Computed values

Within HISS, the TiZr₂Si₂(100) surface (P4/mbm) (film thickness 10.2 Å) is found to have an average DOS within approximately ±0.2 eV of the Fermi level of 0.596 states/eV per atom. the Pt₂Mg₅(001) surface (C2/c) (film thickness 11.2 Å) was studied in HSE06, where its average DOS within approximately ±0.2 eV of the Fermi level equals 0.330 states/eV per atom. The (110) surface of Nb5Pd4As4 (I4/m) (7.4 Å film) was studied in r²SCAN, where its average DOS within approximately ±0.2 eV of the Fermi level equals 0.433 states/eV per atom. AlYSi (P-62m) was studied in r²SCAN+SOC, where its average DOS within approximately ±0.2 eV of the Fermi level equals 0.297 states/eV per atom. Within r²SCAN+rVV10, the (100) surface of LaCoGe3 (I4mm) (8.6 Å film) is found to have an average DOS within approximately ±0.2 eV of the Fermi level of 0.558 states/eV per atom. A (100) thin film of MoW₃C₄ (thickness ≈ 7 Å, indexed as {11-20} in the underlying hexagonal cell, Cr substituted for the outermost Mo) was studied in HSE06, where its average DOS within approximately ±0.2 eV of the Fermi level equals 0.214 states/eV per atom. the RhCaP(001) surface (P2₁3) (film thickness 6.1 Å) was studied in HSE06, where its average DOS within approximately ±0.2 eV of the Fermi level equals 0.470 states/eV per atom. Within r²SCAN+D3(BJ), the Zr₄GeC₂S(11-20) surface (P-6m2) (film thickness 5.0 Å) is found to have an average DOS within approximately ±0.2 eV of the Fermi level of 0.501 states/eV per atom.